calcium tetrafluoroborate (C2/m) by r2SCAN shifted to the HSE06 gap => n(0) 1.34, ε$_{inf}$ 1.80, optical constant n at 589 nm 1.35, birefringence in the long-wavelength limit 0.003, optical anisotropy Δn (589 nm) 0.003, reciprocal dispersive power 140; vs experiment: Ca(BF4)2 (Pbca): refractive index 1.36 (single crystal, at 589 nm, middle principal value), size of the birefringence 0.002 (single crystal, at 589 nm)